Computed values

Task: estimate the r2SCAN+rVV10 result for monoclinic TiPtS3Se in #6.
Answer: mean distance between the titanium site and the 8 closest atoms 2.617 Å